First-principles data

formula; space group; system; functional; bulk modulus [GPa]; measured
cubic GeSb; No. 225; -; DFT (PBEsol); 71; -
trigonal HfTaC; No. 156; constrained to the TiTaC lattice; SevenNet-l3i5 (machine-learned potential); 262; -
monoclinic ordered Mg0.25Cd0.25Zn0.5S; No. 8; -; SevenNet-0 (machine-learned potential); 60; -
monoclinic ordered W0.5Mo0.5N; No. 15; -; PET-MAD-S 1.6 (machine-learned potential); 326; -
monoclinic ZrNb2MoN4; No. 8; -; PET-OMat-S (machine-learned potential); 276; -
rhombohedral ScAlO3; No. 155; -; r2SCAN meta-GGA; 219; ScAlO3 (orthorhombic perovskite, Pnma): bulk modulus = 232 GPa (298 K)
fluorite-type BaCl2; -; -; DFT (PBEsol); 34; BaCl2 (Pnma): bulk modulus = 47.2 GPa
rhombohedral LaGaBi2O6; No. 146; -; MACE-MPA-0+D3(BJ) (machine-learned potential); 107; -
orthorhombic W2MoO9; No. 65; -; DFT (PBE); 171; -
fluorite-type SnO2; -; -; SevenNet-l3i5 (machine-learned potential); 186; SnO2 (cassiterite (rutile structure), P42/mnm): bulk modulus = 212.3 GPa (298 K, adiabatic)
tetragonal BaHfSb2; No. 139; -; PET-OMat-S (machine-learned potential); 40; -
rocksalt TiN; No. 225; -; DFT (PBE); 280; bulk modulus = 318 GPa (rock-salt)
zincblende GaSb; -; -; LAK; 52; bulk modulus = 56 GPa (zincblende)
diamond-cubic Ge; No. 227; -; PET-MAD-S 1.6 (machine-learned potential); 60; bulk modulus = 75 GPa (diamond, 300 K)
cubic PdCd3; No. 221; constrained to the ZrCd3 lattice; DFT (PBEsol); 47; -
spinel CdCr2O4; Fd-3m; -; DFT (PBEsol); 184; -